First-principles data

Compound  Symmetry  Case  Theory  Remark  Minimum interatomic distance r_min for C-C pairs [Å]  d_min(C–Co) [Å]  d_min(C–Si) [Å]  Minimum interatomic distance r_min for Co-Co pairs [Å]  d_min(Co–Si) [Å]  Minimum interatomic distance r_min for Si-Si pairs [Å]
CoSi2  Fm-3m  randomly distributed C interstitials, 12.1 per 100 lattice sites, begun near sites of Co, with those atoms pushed between the sites instead  PBEsol  the lattice partly rebuilt itself on relaxing; a cell changed shape, which a film might not allow; not fully relaxed; cells with the interstitials begun elsewhere end lower  2.64  2.04  1.80  2.42  2.12  2.31